Simulation summary

Sr2P in R-3m | r2SCAN+D3(BJ) | average DOS within approximately ±0.4 eV of the Fermi level: 0.465 states/eV per atom
Mg-Zn-In compound MgZnIn in F$\bar{4}$3m | vdW-DF-cx | average DOS within approximately ±0.4 eV of the Fermi level: 0.346 states/eV per atom
HfMoZrCN2 in Cmcm, at 4 GPa | HSE06 hybrid DFT | average DOS within approximately ±0.4 eV of the Fermi level: 0.444 states/eV per atom
AlB2-type ZrB$_{2}$ | optB86b-vdW | average DOS within approximately ±0.4 eV of the Fermi level: 0.105 states/eV per atom